Calculated properties

wet-etch cleavage of the Si-C bond of SiF₃-CH₂F by HF₂⁻ in water (cluster stand-in for an as-deposited or plasma-exposed low-k film), 3 further explicit waters, etchant at 1 mol/L, associative path
functional: DLPNO-CCSD(T)/CBS//B3LYP-D4 plus ωB97M-V/SMD solvation
remark: this method missed its lab check
largest free energy barrier at 25 °C measured from the reactants or any preceding minimum: 105.1 kJ/mol
log10(k_Eyring/s⁻¹) per bond at 25 °C with 1 mol/L etchant: -5.6

O vacancy near the interface of amorphous Al₂O₃ on monolayer WSe₂, 2.1 Å into the amorphous Al2O3 from interface 2, at a site bonded to 3 Al
functional: HISS
remark: one site in one model; not converged with the cell's size; a lower structure may be missing; the same calculation in HSE06 missed its lab check
Hubbard U of the defect level, U_eff, with q = +1 as the middle charge state: -1.02 eV

isolated slab with 6 metal-atom layers built from bulk ferroelectric Pca21 HfO₂ in the (010) orientation, polar axis c, with 2 H2O taken up on each face per 26 Å² cell
functional: PBEsol on r2SCAN+rVV10 geometries
remark: the same calculation in r2SCAN+rVV10 missed its lab check; the bare film is only metastable
integral adsorption energy per H₂O, starting from the uncovered film (negative for exothermic uptake): -1.736 eV

Pd-doped Cu(100) (one substitutional dopant, site 1.8 Å below the surface)
functional: rev-vdW-DF2
Pd height above the topmost atoms of the clean surface: -1.70 Å
Pd displacement from the ideal lattice site: 0.06 Å
nearest Pd–Cu separation: 2.57 Å
Bader net atomic charge Q(Pd): -0.37 e
largest shift in a host atom's position: 0.09 Å

interstitial H near the interface of nitrided SiO2 on Si0.75Ge0.25(110) strained to Si, 5.1 Å into the amorphous SiO2 from interface 2, bonded to 1 O at charge +1, bonded to 1 Si at charge -1
functional: r²SCAN
remark: one site in one model; shallow levels aren't counted; its depth differs with its charge
q(E_F = E_VBM), Si₀.₇₅Ge₀.₂₅: 1 e
stable charge state for the Fermi level at the Si₀.₇₅Ge₀.₂₅ conduction band minimum: -1 e

gaseous CH2FCF2, name: 1,1,2-trifluoroethyl radical
functional: binary-encounter-Bethe (BEB) theory on G0W0 levels//ωB97X-D3(BJ)
remark: this method missed its lab check
σ_max (total electron-impact ionization): 7.57 Å²

hydroxylated (101) face of α-cristobalite SiO₂ with 4.9 OH nm⁻² present as single silanols, band of the Si-O stretch of OH bonded to Hf and Si (one mode per cell) at the reacting site after the step O-Hf(OMe)3* + H2O → O-Hf(OH)(OMe)2* + MeOH (earlier: Hf(OMe)4 monomer binds at O-H and loses OMe as MeOH), 1.6 nm² cell
functional: PBEsol
remark: not checked against measurements; the product may have lower forms; rough, from few k-points
per-cell infrared absorption intensity summed over x and y in the surface plane: 150 km/mol

adsorbed Cr monomer at a type-B step (triangular microfacet) on Pd(111)
functional: transition-state theory on RPBE with PBEsol's prefactor
remark: the same calculation in r2SCAN+rVV10 missed its lab check on barriers; the adatom is metastable, as it's lower once it enters or rearranges the surface; the slab's magnetism may be an artefact; only a scale, as the barrier is under 3 kT
terrace site-to-site jump frequency per path at 25 °C: 2.1e+11 s⁻¹
terrace site-to-site jump frequency per path at 100 °C: 3.4e+11 s⁻¹
terrace site-to-site jump frequency per path at 250 °C: 5.8e+11 s⁻¹
terrace site-to-site jump frequency per path at 400 °C: 7.9e+11 s⁻¹